Q: What does SCAN give for Ge2BiGaSe5 (space group P3m1) (remark: doubtful: it includes the strain energy of another functional's geometry)?
A: The enthalpy of formation is -0.26 eV atom⁻¹.

Task: estimate the AM05 result for Ni7Ge2Si2 (space group No. 156) (remark: doubtful: it includes the strain energy of another functional's geometry).
Answer: enthalpy of formation -0.43 eV atom⁻¹

Task: estimate the r2SCAN+SOC result for Mo2P3F3 (space group No. 65) (remark: doubtful: it includes the strain energy of another functional's geometry).
Answer: enthalpy of formation -0.93 eV atom⁻¹

Task: estimate the r2SCAN+rVV10 result for Heusler TbAu2In (remark: doubtful: it includes the strain energy of another functional's geometry).
Answer: enthalpy of formation -0.80 eV atom⁻¹

Task: estimate the DFT-PBEsol result for Cd3HgSe3Te (space group P3m1).
Answer: enthalpy of formation -0.43 eV atom⁻¹

Q: What does PET-OMAD-S (machine-learned potential) give for Sc2GaN3 (space group No. 71)?
A: The enthalpy of formation is -1.41 eV atom⁻¹.

Task: estimate the DFT (LDA) result for NiClI (space group No. 160).
Answer: enthalpy of formation -0.53 eV atom⁻¹

Task: estimate the DFT-PBE result for TiMo (space group No. 166) (remark: doubtful: it includes the strain energy of another functional's geometry).
Answer: enthalpy of formation 0.20 eV atom⁻¹

Task: estimate the DFT-PBE result for Mn5Zn5B2 (space group No. 5).
Answer: enthalpy of formation 0.29 eV atom⁻¹

Task: estimate the DFT-PBE result for CdZnGa4O8 (space group No. 216) (remark: doubtful: it includes the strain energy of another functional's geometry).
Answer: enthalpy of formation -1.68 eV atom⁻¹

Q: What does DFT (LDA) give for In2SeS (space group No. 160) (remark: doubtful: it includes the strain energy of another functional's geometry)?
A: The enthalpy of formation is -0.52 eV atom⁻¹.

Q: What does DFT-PBEsol give for FeCoNiAl (space group No. 99)?
A: The enthalpy of formation is -0.29 eV atom⁻¹.

Task: estimate the DFT-PBE result for InAlAsBi (space group No. 156).
Answer: enthalpy of formation -0.10 eV atom⁻¹

Task: estimate the DFT-PBE result for Pb3Zr2HfO9 (space group No. 6) (remark: doubtful: it includes the strain energy of another functional's geometry).
Answer: enthalpy of formation -2.48 eV atom⁻¹

Task: estimate the PBE+D3(BJ) result for Al5P3As2 (space group No. 160) (remark: doubtful: it includes the strain energy of another functional's geometry).
Answer: enthalpy of formation -0.50 eV atom⁻¹

Task: estimate the PBE+U result for TlCr5O8 (space group Pmna).
Answer: enthalpy of formation -1.93 eV atom⁻¹

Q: What does DFT-PBEsol give for YRh5 (space group No. 191)?
A: The enthalpy of formation is -0.26 eV atom⁻¹.

Q: What does DFT-PBE give for Sn3C2Ge (space group No. 156)?
A: The enthalpy of formation is 0.74 eV atom⁻¹.

Q: What does MACE-MPA-0 (machine-learned potential) give for WTaSi (space group No. 63) (remark: doubtful: it relaxed to a cell whose proportions differ from the given one's by over 8%)?
A: The enthalpy of formation is 0.03 eV atom⁻¹.

Task: estimate the SevenNet-0 (machine-learned potential) result for NbW2CN2 (space group No. 156).
Answer: enthalpy of formation -0.26 eV atom⁻¹

Task: estimate the r2SCAN+D3(BJ) result for montroydite (HgO) (space group Pnma).
Answer: enthalpy of formation -0.41 eV atom⁻¹
Measurements on it find a formation enthalpy of -90.83 kJ/mol (yellow, orthorhombic, 298 K).

Q: What does DFT (r2SCAN) give for Ta6CN2 (space group No. 149) (remark: doubtful: it includes the strain energy of another functional's geometry)?
A: The enthalpy of formation is -0.93 eV atom⁻¹.

Q: What does vdW-DF-cx give for Na2NiO2 (space group No. 164)?
A: The enthalpy of formation is -1.00 eV atom⁻¹.

Q: What does DFT-PBEsol give for LiAc4HgGe2 (space group No. 166)?
A: The enthalpy of formation is -0.45 eV atom⁻¹.